DFT results

FeCoB2 (space group Pmma), 1 + 1 superlattice / DFT (PBE) / average distance from Fe to its 7 nearest neighbors 2.125 angstrom
FeNiB2 (space group P21/c), 2 + 2 superlattice / DFT (PBEsol) / average distance from Fe to its 7 nearest neighbors 2.098 angstrom / average distance from Ni to its 7 nearest neighbors 2.123 angstrom